Simulation summary

r2SCAN+SOC run on CuCa2O3 (Immm), Y substitutional on Ca, 10% Y finished: DOS within ~0.4 eV of EF = 0.174 states/eV per atom